First-principles data

With RPBE//rev-vdW-DF2, we obtain for the reaction RuCp2* → Ru(Cp)* + (Cp)* on Al-terminated RuAl(100) precovered with 22.3 Ru per nm² (1.61 nm² cell) (remark: the program warned about an electronic state; the search may have missed a lower arrangement of the layer; it binds differently on the clean surface; the clean surface's value is doubtful) an energy of the transition state less that on the clean surface, both relative to the gas of -5.33 eV. With r²SCAN+rVV10, we obtain for CO on fluorinated α-Al$_2$O$_3$(0001) with 5.1 nm⁻² terminal F and 5.1 nm⁻² bridging F (coverage 0.73 per nm², intact) a deformation energy of the surface of 0.39 eV, a deformation energy of the adsorbate of 0.00 eV, an interaction energy of the deformed adsorbate and surface of -0.83 eV, a nonlocal dispersion term of the adsorption energy of -0.13 eV, a zero-point energy change on adsorption of 0.06 eV and a highest harmonic wavenumber of the adsorbate of 2269 cm-1. Calculations on CH$_2$CHCH$_2$ loss from Ir(CH$_2$CHCH$_2$)(CO)$_3$* to give Ir(CO)$_3$* and CH$_2$CHCH$_2$* on Ir(111) with a pre-existing adlayer of 3.1 CH$_2$CHCH$_2$ per nm² (1.61 nm² cell) with optB88-vdW//rev-vdW-DF2 (remark: the same calculation in rev-vdW-DF2 missed its lab check on clean surfaces' barriers; the barrier may be far too high, as the path may not begin at the reactant's lowest pose; the clean surface was searched harder than the layer) yield an energy of the transition state less that on the clean surface, both relative to the gas of 0.93 eV. Calculations on the ligand-exchange pathway from HfH(CH$_3$O)$_3$ + SiH$_4$ to HfH$_2$(CH$_3$O)$_2$ + SiH$_3$OCH$_3$ in the gas phase with ωB97X-D3(BJ) yield a reaction entropy at 298 K and 1 bar of 36.7 J/(mol K) and a zero-point contribution to the reaction enthalpy of 1.0 kJ/mol. Calculations on the aluminum–nitrogen complex ($\mathrm{Al_{Si}}$–$\mathrm{N_{O}}$) in zircon-type hafnium silicate (charge +1, spin 1/2, about C1 symmetry, nucleus: Hf with 8 O at 2.04 to 2.42 Å, 3.32 Å from the atom with the most spin) with HSE06 (remark: this charge is never the stable one; the isotropic part lacks core polarization) yield a principal ¹⁷⁷Hf hyperfine value (smallest in size) of 6.40 MHz, a principal ¹⁷⁷Hf hyperfine value (middle in size) of 6.50 MHz and a principal ¹⁷⁷Hf hyperfine value (largest in size) of 9.86 MHz. With HSE06, we obtain for the beryllium–nitrogen complex ($\mathrm{Be_{Si}}$–$\mathrm{N_{C}}$) in 4H-silicon carbide (in its lowest form at each charge) (remark: not checked against measurements) a transition level above the valence band top at a hydrostatic volume change of -1.5% (0/-1) of 0.545 eV, a transition level above the valence band top at a hydrostatic volume change of +1.5% (0/-1) of 0.557 eV, a transition level above the valence band top at -2% biaxial strain in the (001) plane (0/-1) of 0.503 eV, a transition level above the valence band top at +2% biaxial strain in the (001) plane (0/-1) of 0.487 eV, a transition level above the valence band top at -1% strain under uniaxial stress along [100] in the most favourable orientation (0/-1) of 0.506 eV and a transition level above the valence band top at +1% strain under uniaxial stress along [100] in the most favourable orientation (0/-1) of 0.539 eV. Calculations on a Ge DB backed by three Ge atoms near the Ge(001)/HfO$_2$ interface (0.6 Å into the Ge from interface 1, the upper (001) face of Ge against HfO2, total charge 0, reaction: Ge• + HCl → Ge-Cl + H) with r²SCAN (remark: one path at one site in one model; the released atom ends up bonded, not free; an end point may not be fully relaxed; more than one step, with one saddle converged; the path dips below its start; only H's modes are counted, with one too many at the saddle; not checked against measurements) yield a zero-point correction to the forward barrier (with hydrogen) of 0.001 eV, a zero-point correction to the forward barrier (with deuterium) of 0.001 eV, a zero-point correction to the reverse barrier (with hydrogen) of -0.004 eV, a zero-point correction to the reverse barrier (with deuterium) of -0.003 eV, a zero-point correction to the reaction energy (with hydrogen) of 0.005 eV and a zero-point correction to the reaction energy (with deuterium) of 0.004 eV. With HSE06, we obtain for the magnesium–vacancy complex ($\mathrm{Mg_{C}}$–$\mathrm{V_{C}}$) in cubic diamond (carbon) (charge +1, spin 3/2, about C2h symmetry, nucleus: C with 4 C at 1.53 to 1.55 Å, 2.4 Å from the atom with the most spin, mean of 2 alike) (remark: a state with opposed spins is lower; the ground state is unsure) a principal ¹³C hyperfine value (smallest in size) of 6.66 MHz, a principal ¹³C hyperfine value (middle in size) of 6.82 MHz, a principal ¹³C hyperfine value (largest in size) of 11.5 MHz and a core-polarization part of the isotropic ¹³C hyperfine coupling of -1.52 MHz.